First-principles data

r2SCAN run on cubic Rh2CuGe (Fm-3m, no. 225), Ru dopant on a Rh site (Ru_Rh), sublattice concentration 1/16 finished: a-axis lattice constant = 5.932 Å, mean distance between the dopant and its 8 nearest neighbours = 2.559 Å, ΔV/V (per-atom volumes) = -0.027 %
r2SCAN run on orthorhombic Ba2SiO4 (Pnma), Lu substituting for Ba (7-fold site), 1 in 8 finished: a-axis lattice constant = 7.545 Å, lattice constant b = 5.671 Å, c-axis lattice parameter = 10.25 Å, mean distance between the dopant and its 7 nearest neighbours = 2.409 Å, ΔV/V (per-atom volumes) = -2.012 %
r2SCAN run on In3Al2NP4 (Cm), O substituting for P (next to 1 Al and 3 In), 1 in 12 finished: a-axis lattice constant = 6.656 Å, lattice constant b = 19.48 Å, c-axis lattice parameter = 3.884 Å, mean distance between the dopant and its 4 nearest neighbours = 2.288 Å, ΔV/V (per-atom volumes) = -2.557 %
r2SCAN run on orthorhombic Mg2Zn5O7 (Immm, no. 71) finished: a-axis lattice constant = 3.009 Å, lattice constant b = 4.247 Å, c-axis lattice parameter = 21.04 Å
r2SCAN run on monoclinic SrAgZn2In (C2, no. 5) finished: a-axis lattice constant = 6.225 Å, lattice constant b = 11.69 Å, c-axis lattice parameter = 4.392 Å
r2SCAN run on monoclinic ordered Hf0.75Zr0.25O2 (Pm, no. 6), N dopant on an O site (N_O) (site 2 of 8), sublattice concentration 1/16 finished: a-axis lattice constant = 5.587 Å, lattice constant b = 3.301 Å, c-axis lattice parameter = 6.514 Å, mean distance between the dopant and its 3 nearest neighbours = 2.325 Å, ΔV/V (per-atom volumes) = 0.541 %
HSE06 run on In3Al2Sb5 (Imm2) finished: a-axis lattice constant = 4.525 Å, lattice constant b = 22.58 Å, c-axis lattice parameter = 6.383 Å, density = 5.130 g/cm3, ⟨d_NN⟩ = 2.721 Å, minimum distance between any two atoms = 2.669 Å
r2SCAN run on orthorhombic ordered Hf0.5Ti2.5CN2 (Pmm2, no. 25), Mn dopant on a Ti site (Mn_Ti) (site 5 of 5), sublattice concentration 1/20 finished: a-axis lattice constant = 3.065 Å, lattice constant b = 4.321 Å, c-axis lattice parameter = 9.194 Å, mean distance between the dopant and its 6 nearest neighbours = 2.212 Å, ΔV/V (per-atom volumes) = 0.309 %